DFT-PBEsol predicts that interstitial H at the Al-terminated θ-CuAl2(001)/Ta-terminated WC-type TaN(0001) coincidence interface (one solute atom per 1.08 nm², with TaN strained 0.1% and -3.7% to fit a 3:15 surface-cell match at 15° rotation) (remark: not checked against measurements; an idealized interface, with no sites tried inside the TaN) has a ground-state-site segregation energy from an interstitial site in bulk CuAl2 (negative if energetically favourable) of -0.49 eV.